ditantalum carbide in Pbcn; r2SCAN meta-GGA; average self-force constant of Ta 296 N/m; average self-force constant of C 296 N/m